Computed values

[r²SCAN] Sn on the Si sublattice at the (011) twin in C54 TiSi2, 0.88 nm⁻² solute, setting a < b < c (remark: not checked against measurements): segregation energy at the most favorable site relative to the corresponding bulk TiSi2 site, negative if segregating = -0.11 eV